Calculated properties

compound  functional  remark  result
the reaction SiF* → F* + Si* on Si-terminated tetragonal WSi2(112)  RPBE//rev-vdW-DF2  the surface itself rearranges  activation barrier from the adsorbed reactant 0.73 eV
transfer of one H atom from adsorbed cyclo[CH2CH2CH2CH2CH2CH] to the surface, giving cyclo[CH2CH2CH2CH2CHCH]*, on the aluminum-terminated (100) facet of RuAl  rev-vdW-DF2  this method missed its lab check  activation barrier from the adsorbed reactant 1.16 eV
the reaction CH3CHCHC* → CH2CHCHC* + H* on Si-terminated TiSi(210) (axes b < c < a)  r²SCAN+rVV10//rev-vdW-DF2  the same calculation in rev-vdW-DF2 missed its lab check  activation barrier from the adsorbed reactant 1.04 eV
AlCl2* dissociation to AlCl* + Cl* at the (110) surface of tungsten  RPBE//rev-vdW-DF2  a pose with a barely broken bond is lower; the top lies below the separated reactants or products  activation barrier from the adsorbed reactant -0.21 eV
surface dissociation step CH3N(C)CHCH* + * → CH3N(C)CHC* + H* on Al/Co-terminated CoAl(110)  RPBE//rev-vdW-DF2  the program warned about an electronic state  activation barrier from the adsorbed reactant 0.27 eV
reaction Al(N(CH3)2)(EtCp)* → Al(N(CH3)2)* + (EtCp)* on Al/Ir-terminated IrAl(110)  r²SCAN+rVV10//rev-vdW-DF2  the same calculation in rev-vdW-DF2 missed its lab check  activation barrier from the adsorbed reactant 0.48 eV
P2_ad → 2 P_ad on Ru(10-15)  rev-vdW-DF2  this method missed its lab check; the saddle has no imaginary mode on a rigid slab  activation barrier from the adsorbed reactant 0.00 eV
CH2NH2(ads) → CH2NH(ads) + H(ads) on Si-terminated NiSi2(111)  r²SCAN+rVV10//rev-vdW-DF2  the same calculation in rev-vdW-DF2 missed its lab check  activation barrier from the adsorbed reactant 1.10 eV
CHC(ads) → C2(ads) + H(ads) on Si-terminated Mo5Si3(110)  optB88-vdW//rev-vdW-DF2  the same calculation in rev-vdW-DF2 missed its lab check; the barrier may be far too high, as the path may not begin at the reactant's lowest pose  activation barrier from the adsorbed reactant 1.69 eV
C6H6(ad) → cyclo-CCHCHCHCHCH(ad) + H(ad) on cobalt (0001)  r²SCAN+rVV10//rev-vdW-DF2  the same calculation in rev-vdW-DF2 missed its lab check  activation barrier from the adsorbed reactant 0.99 eV; energy of the transition state relative to the gas-phase reactant -0.62 eV
the reaction CH3C(C)O* → CH3CO* + C* on Ni(111)  r²SCAN+rVV10//rev-vdW-DF2  the same calculation in rev-vdW-DF2 missed its lab check  activation barrier from the adsorbed reactant 1.14 eV
surface reaction C5H5* → cyclo[CCHCHCHCH]* + H* over Mo(110)  r²SCAN+rVV10//rev-vdW-DF2  the same calculation in rev-vdW-DF2 missed its lab check  activation barrier from the adsorbed reactant 0.75 eV
the reaction Al(CH3CH(CH2)CH3)F* → Al(CH3CH(CH2)CH3)* + F* on Al-terminated Al3Ti(110)  RPBE//rev-vdW-DF2  -  activation barrier from the adsorbed reactant 0.52 eV
surface reaction CH3CCH(a) → CH2CCH(a) + H(a) on the Si termination of hexagonal MoSi2(10-11)  r²SCAN+rVV10//rev-vdW-DF2  the same calculation in rev-vdW-DF2 missed its lab check  activation barrier from the adsorbed reactant 0.66 eV; energy of the transition state relative to the gas-phase reactant -2.19 eV
cyclo[C(CHCH)CHCHCHCH]* + * → cyclo[C(CHCH)CCHCHCH]* + H* over Ir(211)  RPBE//rev-vdW-DF2  -  activation barrier from the adsorbed reactant 1.20 eV
the reaction C2H6* → 2 CH3* on Cu(111)  rev-vdW-DF2  this method missed its lab check  activation barrier from the adsorbed reactant 2.84 eV; energy of the transition state relative to the gas-phase reactant 2.64 eV